{"formula": "IrIn6", "sg": "#123", "case": "-1% (001) biaxial strain", "xc": "r2SCAN", "(001) out-of-plane strain [%]": 1.579}
{"formula": "Ga6P2As3Sb", "sg": "#115", "case": "+1% (001) biaxial strain", "xc": "HSE06", "(001) out-of-plane strain [%]": -0.854}